Computed values

Task: estimate the LDA result for HfScW2Mo2 intermetallic in Imm2.
Answer: mean density of states in a window of roughly ±0.2 eV centred on E_F 0.684 states/eV per atom

Task: estimate the GGA-PBE result for Mn3Co3Sn2 intermetallic in Amm2 (-2% biaxial strain in the (001) plane).
Answer: lattice parameter a 4.239 Å, lattice parameter b 5.424 Å, unit-cell edge length c 9.417 Å, D_calc 8.882 g/cc, average nearest-neighbor distance 2.524 Å and shortest bond length from Co to its first coordination sphere 2.459 Å

Q: What does LDA give for C5GeSi4Sn2 in Pm (+2.4% uniaxial strain along [100])?
A: The theoretical energy gap is 0.00 eV.

Task: estimate the GGA-PBE result for trirutile Al2O6Te.
Answer: lattice parameter a 4.510 Å, unit-cell edge length c 8.831 Å, D_calc 5.131 g/cc and average nearest-neighbor distance 1.917 Å

Q: What does PET-OMat-S (machine-learned potential) give for LaMnCu2 intermetallic in P4/mmm (remark: not the ground state)?
A: The volume per atom is 18.1 Å³ per atom.

Task: estimate the HSE03 result for PtS2Se2Sn in C2/m.
Answer: theoretical lowest direct band-gap energy E_dir 1.497 eV

Task: estimate the LDA result for the sodium oxide Na2O in Fm-3m (+2.4% uniaxial strain along [111], other dimensions held) (remark: without LO-TO splitting).
Answer: top zone-centre optical mode 302 cm-1

Task: estimate the GGA-PBEsol result for the manganese copper fluoride Mn3CuF8 in P2/m.
Answer: avg. NN distance at the Cu site (6 neighbors) 2.087 Å